Computed values

Crystal & Symmetry & System & Theory & Remark & Result \\
\hline
the gas-phase ligand exchange SnCl4 + GeH4 → SnHCl3 + GeH3Cl & - & - & PW6B95-D3(BJ)//ωB97X-D3(BJ) & not checked against measurements & enthalpy of activation at 298 K (singlet pathway, from separated reactants) 135.5 kJ mol⁻¹ \\
hydroxylated w-ZnO(10-10), 3.0 OH_t + 3.0 OH_b + 3.0 H2O per nm² & - & C atom (in C5HF6O2; bonded to 3 F and C; one of 2 alike) of reacted hexafluoroacetylacetone (enol) (split into C5HF6O2 (on Zn) and H (on O)), areal coverage of 0.75 per square nanometer & HSE06 ΔSCF on r²SCAN+rVV10 geometries & its lab check passed, but had no case like this; other products may be lower & binding energy Eb of the carbon 1s level with respect to the vacuum level of the surface without adsorbates (calibrated to one measured line) 297.66 eV \\
Si dangling bond (backed by two Si and one O) near the interface of SiO2 on Si(001) under 1.5% biaxial compression & - & 0.7 Å into the Si from interface 2, total charge 0, reaction: Si• + H2 → Si-H + H & r²SCAN+rVV10 & one path at one site in one model; the same calculation in HSE06 missed its lab check & asymptotic reaction energy (separated reactants to separated products) 1.30 eV \\
anatase TiO2 & I41/amd & F on O's site next to Mg on Ti's site, charge 0, spin 1/2, about C2v symmetry, nucleus: F with 1 Mg at 2.08 Å and 2 Ti at 2.08 Å, part of the defect, 4.25 Å from the atom with the most spin & PBEsol on HSE06 geometries & this charge is never the stable one; in a test radical the isotropic part was over 25% off the all-electron value & ¹⁹F isotropic hyperfine interaction A_iso -0.11 MHz; ¹⁹F axial hyperfine parameter (A∥ − a_iso)/2 0.67 MHz \\
S diffusion into the Al/Rh-terminated RhAl(110) surface & - & 1.3 S atoms/nm², from the most stable surface site to the most stable site 2.15–4.3 Å below the surface & RPBE + harmonic transition-state theory on rescaled rev-vdW-DF2 geometries and vibrations & not checked against measurements; the saddle leads to a state with a displaced host atom & decimal logarithm of the rate constant k in reciprocal seconds at 200 °C -54.0; decimal logarithm of the rate constant k in reciprocal seconds at 300 °C -42.4; decimal logarithm of the rate constant k in reciprocal seconds at 400 °C -34.2 \\
amorphous In-Ga-O with In:Ga = 1:5 & - & O atom (bonded to 3 Ga; 2.87 Å from the defect) at an O vacancy (charge 0; the missing O was bonded to 3 Ga; nearest metals Ga at 1.4 Å, Ga at 1.8 Å, Ga at 2.2 Å, Ga at 3.4 Å and Ga at 3.4 Å) & DFT (r2SCAN) & such values missed their lab check; a learned potential made the glass & C_Q(¹⁷O) 5.97 MHz; EFG asymmetry parameter η 0.39 \\
ordered Mg0.5Zn0.5Se & P-4m2 & Pb_Zn center, alloy with ordered site occupancies & r²SCAN+rVV10 with HSE06 band edges & such peaks were too low in GaN & emission peak energy for radiative electron capture in charge state +1 1.58 eV \\
clean AlN(10-10) & - & C atom (in C4F3; bonded to F and C, and to Al of the surface) of reacted hexafluorobutadiene (split into 3 × F (on Al) and C4F3 (on Al and N)), areal coverage of 1.08 per square nanometer & r²SCAN ΔSCF on r²SCAN+rVV10 geometries & not checked against measurements; other products may be lower & C 1s core-level shift (CLS) from the line of C with bonds to 2 F and to C in gas-phase C4F6 -5.84 eV; initial-state C 1s binding energy shift with respect to C bound to 2 F and another C in gaseous C4F6 -3.86 eV; relaxation contribution to the C 1s chemical shift, referenced to carbon bonded to 2 F and one C in the free C4F6 molecule -1.98 eV \\
free-standing (110)-cut slab of CaF₂-type CeO2 (Fm-3m) containing 8 cation planes & - & with 1 × (2 N in place of 3 O) per side per cell, in-plane cell area 42 Å² & HSE06 on r²SCAN+rVV10 geometries & not checked against measurements; the k-mesh can miss a band edge & electron affinity from the bulk CBM, averaged over both surfaces 1.88 eV \\
hydrogen-passivated Ge(100)-2×1 surface with one hydrogen atom on each dimer atom & - & etch step (*Ge)GeF3 + HF(g) + NH3(g) → *GeH + GeF4(g) + NH3(g) (HF breaking the last Ge-Ge back bond, with NH3 as the proton's relay; once the site has reacted with 2 HF), 1.28 nm² surface cell & RPBE//r²SCAN+rVV10 & not checked against measurements & pre-reaction coadsorption energy of the two molecules (negative values indicate binding) -0.29 eV \\
H3PO4-promoted hydrolysis of the Si-O linkage of SiH3-OH in water & - & explicit solvation by 3 further H2O, 1 mol dm⁻³ etchant, by an associative mechanism & r²SCAN-D4/SMD//B3LYP-D4 & this method missed its lab check & complexation free energy at 25 °C (reactant complex minus separated reactants) 9.9 kJ mol⁻¹; ΔG(INT) vs. separated reactants (adduct, 25 °C) 54.7 kJ mol⁻¹; Gibbs free energy change from the separated reactants to the product complex at 25 °C 14.2 kJ mol⁻¹ \\
GaN (space group P63mc) doped with 2.7×10²¹ cm⁻³ Sn (6.25% of the N sublattice) & - & regularly spaced neutral dopants, constrained to the pristine r2SCAN cell, no SO coupling & DFT (r2SCAN) & not checked against measurements; one dopant per cell can't show mixed charge states & number of free carriers per dopant atom in the host bands 0.00 \\
antipolar orthorhombic (Pbca) ZrO2 with Al on 3.12% of the cation sites and Cl on 1.56% of the anion sites & - & stress-free, one quasi-random Zr31AlO63Cl cell & DFT (PBEsol) & not checked against measurements & E − E_Pca2_1 0.1 meV per formula unit \\
interstitial H in amorphous InGaZnO4 of low density (4.75 g/cm³) & - & 168-atom sample no. 7 & r²SCAN + transition-state theory & a learned potential made the glass; not checked against measurements & H/D isotope effect on diffusivity (DH/DD) at 100 °C 1.6; H/D isotope effect on diffusivity (DH/DD) at 200 °C 1.6; H/D isotope effect on diffusivity (DH/DD) at 300 °C 1.6; H/D isotope effect on diffusivity (DH/DD) at 400 °C 1.5 \\
surface-hydroxylated m-HfO2(001) (7.6 OH_br/nm²) & - & surface Hf atom (bonded to 6 O, and to O of the adsorbate; 1.0 Å below the adsorbate-free surface's top heavy atom) beside the adsorbed product of the step O-Hf(C5H5)(NMe2)2* + H2O → O-Hf(C5H5)(NMe2)(OH)* + HNMe2 (earlier: HfCp(NMe2)3 binds at O-H and loses NMe2 as HNMe2), areal coverage of 0.95 per square nanometer & PBEsol ΔSCF on r²SCAN+rVV10 geometries & its lab check passed, but had no case like this; the product may have lower forms; less sure for a transition metal in a compound & Hf 4f7/2 relative binding energy (substrate line set to zero) 0.04 eV \\
Fd-3m Ge with [Zn_Ge] = 1.4×10²¹ cm⁻³ (3.12% of lattice sites) & - & periodically doped with neutral impurities, r2SCAN cell parameters from before doping, excluding SOC, CB edge read at the L point & HSE06 on r²SCAN geometries & not checked against measurements & number of mobile holes per impurity atom 2 \\
O vacancy with added H near the interface of SiO2 on Si0.75Ge0.25(110) strained to Si & - & 0.3 Å into the a-SiO2 from interface 1 & DFT (r2SCAN) & one site in one model; the same calculation in HSE06 missed its lab check & (+1/0) charge transition level above the VBM of Si0.75Ge0.25 0.13 eV; (0/-1) charge transition level above the VBM of Si0.75Ge0.25 0.55 eV \\
in-plane Se_S + V_S pair in a suspended 2H-WS2 monolayer & - & - & rev-vdW-DF2 & not checked against measurements & q = 0 formation energy w.r.t. solid Se and α-S 3.43 eV \\
C & Fd-3m & Ag_C center, charge -2, spin 1/2, about Cs symmetry, nucleus: C with 3 C at 1.47 to 1.49 Å and 1 Ag at 1.90 Å, 3.05 Å from the atom with the most spin, mean of 2 alike & hybrid DFT (HSE06) & - & isotropic HFCC for ¹³C 6.57 MHz; anisotropic ¹³C HFC A_aniso (A∥ = A_iso + 2A_aniso) 8.69 MHz; net spin within the atom's Voronoi cell 0.066 electrons; s-orbital spin population in the atom's PAW sphere 0.002 electrons; PAW-sphere p spin population of the atom 0.043 electrons \\
second intermediate in the aqueous cleavage of the Ti-O bond of TiF3-OSi(OH)3 (a cluster model of a silicate of Ti) by HF2⁻ & - & 3 further explicit waters, etchant at 1 mol/L, a path on which the metal first binds the new group; at this point: with the bond whole and a new group other than water on the metal & B3LYP-D4/C-PCM & - & Ti–O distance to the leaving group 1.895 Å \\
a 2-atom Au cluster on monolayer 1T-PtSe2 & - & lowest form found, unreacted with the surface & DFT (PBEsol) & the same calculation in r2SCAN+rVV10 missed its lab check & Eb/n relative to isolated adatoms (positive = attractive) 0.40 eV; adatom detachment energy (one atom, final state an isolated adatom) 0.80 eV; E/atom above the bulk metal 1.64 eV; mean adsorption energy per atom relative to free atoms (positive = exothermic) 2.10 eV \\
amorphous In-Ga-Zn-O (In:Ga:Zn = 2:1:3) & - & In atom (bonded to 6 O; 3.61 Å from the defect) at an O vacancy (charge 0; the missing O was bonded to 2 In and 1 Zn; nearest metals Zn at 1.3 Å, In at 2.1 Å, In at 2.2 Å, Ga at 2.9 Å and Ga at 3.0 Å) & DFT (r2SCAN) & such values missed their lab check, which had only other elements; a learned potential made the glass & ¹¹⁵In quadrupole coupling C_Q (eQV_zz/h) -220 MHz; EFG asymmetry parameter η 0.57 \\
reactant complex of the gas-phase abstraction MoHCp(CO)3 + NH2 → MoCp(CO)3 + NH3 & - & S = 1/2 & ωB97X-D3(BJ) & - & entropy with respect to the infinitely separated reactants (298 K, 1 bar) -103.9 J/(mol K); Hirshfeld fragment charge (first reactant) -0.01 e; total spin population on the atoms of the first reactant 0.03 \\
α-cristobalite SiO2(101) with 4.9 single silanols per nm² & - & band of the C-C stretch of CH3 bonded to C (mixed with the rock of CH3 bonded to C; skeletal bend at C bonded to three C and N; the highest in wavenumber of 3 such; 4 modes per cell) at the reacting site after the step O-H* + Mo(NtBu)2(NMe2)2 → O-Mo(NtBu)2(NMe2)* + HNMe2, 1.6 nm² cell & rev-vdW-DF2 & the product may have lower forms & mean bond distance of the stretching bonds 1.537 Å \\